{"formula": "AgNaCl2", "sg": "P3m1", "xc": "DFT (PBEsol)", "a-axis lattice constant [angstrom]": 3.948, "c [angstrom]": 18.71}
{"formula": "MoWSSe3", "sg": "Cm", "case": "2D sheet, 1 layer", "xc": "PBE+D3(BJ)", "hole effective mass mh* harmonically averaged over directions [m_e]": 0.548}
{"formula": "ScTaS6", "sg": "Pm", "xc": "SevenNet-l3i5+D3(BJ) (machine-learned potential)", "volume [Å3/atom]": 19}
{"formula": "(100) AlNiCo2 surface", "sg": "I4/mmm", "case": "7.0 Å film", "xc": "DFT (PBEsol)", "γ_surf [J/m2]": 2.6}
{"formula": "Ba2P", "sg": "R-3m", "xc": "DFT (PBEsol)", "volume [Å3/atom]": 48}
{"formula": "SiC7", "sg": "P-42m", "case": "neutral C vacancy (site 2 of 3), under -1% of biaxial strain in the (001) plane, 32-atom cell", "xc": "DFT (PBE)", "mean radial displacement of the defect's first coordination shell (positive outward) [angstrom]": 0.037, "largest displacement of a host atom [angstrom]": 0.248}
{"formula": "Mo2W2Se7Te", "sg": "Pm", "case": "2D sheet, 2 layers", "xc": "PBE+D3(BJ)", "remark": "doubtful", "valence band maximum below the vacuum level [eV]": 5.1}
{"formula": "Janus SnSSe", "sg": "P3m1", "xc": "r2SCAN+rVV10", "volume [Å3/atom]": 25}
{"formula": "(0001) hexagonal SnNi3 surface", "case": "4.2 Å film", "xc": "DFT (PBE)", "remark": "doubtful: it includes the strain energy of another functional's geometry", "γ_surf [J/m2]": 1.5}
{"formula": "GaPSe4", "sg": "I-4", "xc": "SCAN", "remark": "doubtful: it includes the strain energy of another functional's geometry", "formation enthalpy [eV atom⁻¹]": -0.3}
{"formula": "(11-20) AgBaAs surface", "sg": "P63/mmc", "case": "9.0 Å film", "xc": "PBE0@PBE", "valence band maximum below the vacuum level [eV]": 4.1}
{"formula": "(001) TaB surface", "sg": "Fm-3m", "case": "11.5 Å film", "xc": "PBE+SOC", "work function [eV]": 4.9, "experimental value": "TaB (Cmcm): work function 2.89 eV"}
{"formula": "(001) Fe surface", "sg": "Fm-3m", "case": "8.5 Å film", "xc": "DFT (PBEsol)", "remark": "doubtful", "γ_surf [J/m2]": 3.9, "experimental value": "Fe (phase not stated): mean surface energy 2.1 J/m² (generally measured just below melting point)"}
{"formula": "fluorite-type CoSi2", "sg": "Fm-3m", "case": "Cu substituting for Co, 1 in 8", "xc": "PET-OMat-S (machine-learned potential)", "substitution energy [eV]": 1.2}
{"formula": "In2ScYN4", "sg": "Pmm2", "xc": "PET-OMat-S+D3(BJ) (machine-learned potential)", "compression modulus [GPa]": 170}
{"formula": "(11-20) ordered Hf0.75Zr0.25N surface", "sg": "R-3m", "case": "6.4 Å film", "xc": "DFT (PBE)", "mean nearest-neighbour distance [angstrom]": 2.169, "film thickness t from the outermost nuclear positions [angstrom]": 4.708, "minimum nearest-neighbour distance [angstrom]": 2.142}